Computed values

Q: What does r2SCAN on HSE06 geometries give for the point defect Nb_Si in Si-I (charge 0, spin 1/2, about D2d symmetry, nucleus: Nb with 4 Si at 2.51 to 2.52 Å, part of the defect and with the most spin) (remark: transition-metal guests' couplings missed their lab check; much of the isotropic part may be the PAW potential's error; the PAW potential put a test molecule's isotropic part far off; the orbital term is left out, and may be large; in a test radical the isotropic part was over 25% off the all-electron value)?
A: The ⁹³Nb Fermi contact hyperfine coupling a_iso is -0.58 MHz.

Q: What does DD-PBE0 on HSE06 geometries give for the point defect Nb_Si in alpha-quartz O₂Si (P3₂21) (charge -1, spin 1, about C2 symmetry, nucleus: Nb with 4 O at 1.97 to 2.02 Å, part of the defect and with the most spin) (remark: transition-metal guests' couplings missed their lab check; much of the isotropic part may be the PAW potential's error; the PAW potential put a test molecule's isotropic part far off; the orbital term is left out, and may be large)?
A: The ⁹³Nb Fermi contact hyperfine coupling a_iso is -77.6 MHz.